Simulation summary

* Ag1 Ba1 F1 Se1 (#129), [100] axis strained by +3%, remaining dimensions unchanged: PET-OMAD-S+D3(BJ) (machine-learned potential) lowest optical phonon at the zone centre (negative if imaginary) 52.91 cm⁻¹
* Ca1 Lu1 Rh2 (#123): PBEsol calculated band gap 0.00 eV
* Ag1 Al5 Nb1 Ti1 (#123): r2SCAN density of states within about 0.2 eV of the Fermi level 0.704 states/eV per atom
* Cd3 Se7 Zn4 (#146): PET-OMat-S (machine-learned potential) (remark: without LO-TO splitting) top optical phonon 200 cm⁻¹